Simulation summary

crystal, space group, case, method, result
Zn8TeSe7, "F-43m, cubic", -, "MPB, on r2SCAN with the gap of HSE06", lower wavelength bound of a waveguide's anomalous-dispersion regime 817 nm
InGd3O6, "Ia-3, cubic", -, r2SCAN, B0 144 GPa
stannite Cu2CdSiTe4, I-42m, -, "derived from AMSET without the carriers' screening of phonons (r2SCAN's bands fitted to HSE06's, with spin-orbit coupling), and from the phonons' Boltzmann equation (r2SCAN+rVV10)", p-type zT_max at 300 K using the computed κ_lat 0.08
monoclinic dinitrogen tetroxide, -, -, optB86b-vdW, E_f -0.3 eV per atom
BeCu2SiTe4, "I-4, tetragonal", "temperature: 600, bands: hse06, carriers: holes, doping: 19", r2SCAN's bands fitted to HSE06's (with spin-orbit coupling), bandgap of the input band structure (HSE06 with SOC) 1.20 eV
Ga2Sc, "Imma, orthorhombic", -, r2SCAN, B0 90 GPa
Ti3RhS6, "R-3, rhombohedral", -, r2SCAN, V/N 17 Å³/atom
Cd7MgTe8 (110) surface, "F-43m, cubic", -, r2SCAN+rVV10, specific surface energy 0.4 J/m²